Calculated properties

LaAu$_{4}$Al$_{3}$ in P4/mmm, #123 by TM → near-Fermi-level density of states (DOS, window half-width ≈ 0.2 eV) 0.547 states/eV per atom